[HSE] Ti5Se4 [I4/m]: density of states within about 0.2 eV of the Fermi level = 0.534 states/eV per atom
[GW (G0W0 from r²SCAN)] C11H17NO3 [P1, triclinic]: calculated band gap = 7.74 eV